Crystal, Symmetry, Functional, Result
triclinic C20H25NO4, P1, r2SCAN+rVV10, electron density of states mass 5.8 m_e; effective density of conduction states at 300 K 3.5e+20 per cm³; distance to the next conduction band 1.10 eV; hole mass 2.1 m_e; hole density of states mass 3.7 m_e; effective density of valence states at 300 K 1.8e+20 per cm³
SrCa2Br6, C2/m, r2SCAN+rVV10, mean electron effective mass 0.81 m_e